When CuScSrTe3 (Cmcm) is calculated with r2SCAN+rVV10, the cell volume per atom is 27.5 A^3/atom.